Crystal, Case, Theory, Hirshfeld (stockholder) charge of rhodium in the product [e]
gas-phase oxidative addition RhCp(CO) + CH4 → RhH(CH3)Cp(CO), -, ωB97X-D3(BJ), 0.32
gas-phase oxidative addition of CH3OH to Rh(acac) to form RhH(CH3O)(acac), acac: acetylacetonate, ωB97X-D3(BJ), 0.43
formation of Rh(C2H5)ClI(PF3)2 from RhCl(PF3)2 and CH3CH2I by gas-phase oxidative addition, -, ωB97X-D3(BJ), 0.21